{"formula": "Ti4InC2Bi", "sg": "P-6m2", "xc": "r²SCAN", "partial DOS of Ti 3d states at E_F per eV and Ti atom": 0.62, "partial DOS of In 5s states at E_F per eV and In atom": 0.022, "partial DOS of In 5p states at E_F per eV and In atom": 0.10, "partial DOS of C 2p states at E_F per eV and C atom": 0.032, "partial DOS of Bi 6s states at E_F per eV and Bi atom": 0.024, "partial DOS of Bi 6p states at E_F per eV and Bi atom": 0.31}
{"formula": "Ta3W4Mo2", "sg": "P-3m1", "xc": "r²SCAN", "partial DOS of Ta 5d states at E_F per eV and Ta atom": 0.33, "partial DOS of W 5d states at E_F per eV and W atom": 0.30, "partial DOS of Mo 4d states at E_F per eV and Mo atom": 0.30}
{"formula": "orthorhombic Pd₃NiV₂", "sg": "Pmm2, no. 25", "xc": "r²SCAN", "partial DOS of V 3d states at E_F per eV and V atom": 0.95, "partial DOS of Ni 3d states at E_F per eV and Ni atom": 0.57, "partial DOS of Pd 4d states at E_F per eV and Pd atom": 0.23}
{"formula": "B1 NdSe", "xc": "r²SCAN+rVV10", "partial DOS of Nd 5d states at E_F per eV and Nd atom": 0.81, "partial DOS of Se 4p states at E_F per eV and Se atom": 0.086}
{"formula": "Zr3RhAl3Ge2", "sg": "P-62m", "xc": "r²SCAN", "partial DOS of Zr 4d states at E_F per eV and Zr atom": 1.22, "partial DOS of Rh 4d states at E_F per eV and Rh atom": 0.43, "partial DOS of Al 3p states at E_F per eV and Al atom": 0.19, "partial DOS of Ge 4s states at E_F per eV and Ge atom": 0.008, "partial DOS of Ge 4p states at E_F per eV and Ge atom": 0.12}
{"formula": "tetragonal ZnPt₁₂Rh₃", "sg": "P4/mmm, no. 123", "xc": "r²SCAN", "partial DOS of Rh 4d states at E_F per eV and Rh atom": 1.76, "partial DOS of Pt 5d states at E_F per eV and Pt atom": 1.10, "partial DOS of Zn 3d states at E_F per eV and Zn atom": 0.010}
{"formula": "rhombohedral CuPtSr₂", "sg": "R3m, no. 160", "xc": "r²SCAN+rVV10", "partial DOS of Sr 4d states at E_F per eV and Sr atom": 0.67, "partial DOS of Pt 5d states at E_F per eV and Pt atom": 0.33, "partial DOS of Cu 3d states at E_F per eV and Cu atom": 0.16}
{"formula": "TiFe2Rh", "sg": "F-43m", "xc": "r²SCAN", "partial DOS of Ti 3d states at E_F per eV and Ti atom": 0.43, "partial DOS of Fe 3d states at E_F per eV and Fe atom": 0.19, "partial DOS of Rh 4d states at E_F per eV and Rh atom": 0.16}
{"formula": "Sc3Ru2PdSn3", "sg": "P-62m", "xc": "r²SCAN", "partial DOS of Sc 3d states at E_F per eV and Sc atom": 0.75, "partial DOS of Ru 4d states at E_F per eV and Ru atom": 0.98, "partial DOS of Pd 4d states at E_F per eV and Pd atom": 0.17, "partial DOS of Sn 5s states at E_F per eV and Sn atom": 0.019, "partial DOS of Sn 5p states at E_F per eV and Sn atom": 0.48}
{"formula": "orthorhombic BaTe₃", "sg": "Pmma, no. 51", "xc": "r²SCAN+rVV10", "partial DOS of Ba 5d states at E_F per eV and Ba atom": 0.041, "partial DOS of Te 5s states at E_F per eV and Te atom": 0.010, "partial DOS of Te 5p states at E_F per eV and Te atom": 0.14}
{"formula": "monoclinic Nb₃Y₂Ge₄", "sg": "P2₁/c, no. 14", "xc": "r²SCAN", "partial DOS of Y 4d states at E_F per eV and Y atom": 0.46, "partial DOS of Nb 4d states at E_F per eV and Nb atom": 0.88, "partial DOS of Ge 4s states at E_F per eV and Ge atom": 0.007, "partial DOS of Ge 4p states at E_F per eV and Ge atom": 0.12}
{"formula": "hexagonal Ga₃PdLa₂", "sg": "P6₃/mmc, no. 194", "xc": "r²SCAN", "partial DOS of La 5d states at E_F per eV and La atom": 0.64, "partial DOS of La 4f states at E_F per eV and La atom": 0.078, "partial DOS of Pd 4d states at E_F per eV and Pd atom": 0.22, "partial DOS of Ga 4s states at E_F per eV and Ga atom": 0.044, "partial DOS of Ga 4p states at E_F per eV and Ga atom": 0.24}
{"formula": "RbZr2Se6", "sg": "Immm", "xc": "r²SCAN+rVV10", "partial DOS of Zr 4d states at E_F per eV and Zr atom": 0.043, "partial DOS of Se 4p states at E_F per eV and Se atom": 0.086}
{"formula": "Sr8InGa2", "sg": "Imm2", "xc": "r²SCAN", "partial DOS of Sr 4d states at E_F per eV and Sr atom": 0.33, "partial DOS of In 5s states at E_F per eV and In atom": 0.009, "partial DOS of In 5p states at E_F per eV and In atom": 0.17, "partial DOS of Ga 4s states at E_F per eV and Ga atom": 0.010, "partial DOS of Ga 4p states at E_F per eV and Ga atom": 0.26}
{"formula": "monoclinic GaFeMn₄", "sg": "C2/m, no. 12", "xc": "r²SCAN", "partial DOS of Mn 3d states at E_F per eV and Mn atom": 0.30, "partial DOS of Fe 3d states at E_F per eV and Fe atom": 0.45, "partial DOS of Ga 4s states at E_F per eV and Ga atom": 0.031, "partial DOS of Ga 4p states at E_F per eV and Ga atom": 0.30}
{"formula": "tetragonal In₈CoMg₂", "sg": "P4/mmm, no. 123", "xc": "r²SCAN", "partial DOS of Co 3d states at E_F per eV and Co atom": 0.95, "partial DOS of In 5s states at E_F per eV and In atom": 0.098, "partial DOS of In 5p states at E_F per eV and In atom": 0.27}
{"formula": "cubic AlZnAuCu", "sg": "F4̄3m, no. 216", "xc": "r²SCAN", "partial DOS of Cu 3d states at E_F per eV and Cu atom": 0.049, "partial DOS of Au 5d states at E_F per eV and Au atom": 0.046, "partial DOS of Zn 3d states at E_F per eV and Zn atom": 0.006, "partial DOS of Al 3p states at E_F per eV and Al atom": 0.27}
{"formula": "Sr2Rh3Sb2", "sg": "C2/m", "xc": "r²SCAN", "partial DOS of Sr 4d states at E_F per eV and Sr atom": 0.26, "partial DOS of Rh 4d states at E_F per eV and Rh atom": 0.72, "partial DOS of Sb 5s states at E_F per eV and Sb atom": 0.025, "partial DOS of Sb 5p states at E_F per eV and Sb atom": 0.40}
{"formula": "hexagonal Ga₆Mg₂La", "sg": "P6/mmm, no. 191", "xc": "r²SCAN", "partial DOS of La 5d states at E_F per eV and La atom": 0.84, "partial DOS of La 4f states at E_F per eV and La atom": 0.093, "partial DOS of Ga 4s states at E_F per eV and Ga atom": 0.026, "partial DOS of Ga 4p states at E_F per eV and Ga atom": 0.32}
{"formula": "trigonal Pt₂MgBaSi₂", "sg": "P3̄m1, no. 164", "xc": "r²SCAN", "partial DOS of Ba 5d states at E_F per eV and Ba atom": 0.41, "partial DOS of Pt 5d states at E_F per eV and Pt atom": 0.25, "partial DOS of Si 3p states at E_F per eV and Si atom": 0.59}
{"formula": "rhombohedral Nb₃ZrCa₄N₈", "sg": "R3̄m, no. 166", "xc": "r²SCAN", "partial DOS of Ca 3d states at E_F per eV and Ca atom": 0.16, "partial DOS of Zr 4d states at E_F per eV and Zr atom": 0.33, "partial DOS of Nb 4d states at E_F per eV and Nb atom": 0.88, "partial DOS of N 2p states at E_F per eV and N atom": 0.13}
{"formula": "orthorhombic Ga₄RhCa", "sg": "Cmcm, no. 63", "xc": "r²SCAN", "partial DOS of Ca 3d states at E_F per eV and Ca atom": 0.32, "partial DOS of Rh 4d states at E_F per eV and Rh atom": 0.40, "partial DOS of Ga 4s states at E_F per eV and Ga atom": 0.051, "partial DOS of Ga 4p states at E_F per eV and Ga atom": 0.30}
{"formula": "trigonal AgTeF₆", "sg": "P3̄1c, no. 163", "xc": "r²SCAN", "partial DOS of Ag 4d states at E_F per eV and Ag atom": 0.28, "partial DOS of Te 5s states at E_F per eV and Te atom": 0.58, "partial DOS of Te 5p states at E_F per eV and Te atom": 0.011, "partial DOS of F 2p states at E_F per eV and F atom": 0.16}
{"formula": "CuNi2O4", "sg": "Fd-3m", "xc": "r²SCAN+U", "partial DOS of Cu 3d states at E_F per eV and Cu atom": 1.02, "partial DOS of Ni 3d states at E_F per eV and Ni atom": 0.45, "partial DOS of O 2p states at E_F per eV and O atom": 0.58}